crystal	symmetry	functional	lowest optical phonon frequency at Γ (imaginary shown as negative) [cm^-1]
In5GaSb3As3	Cm	MACE-MPA-0 (machine-learned potential)	37.00
BaZnGa2Cd	I-4m2	PET-MAD-S 1.6 (machine-learned potential)	57.98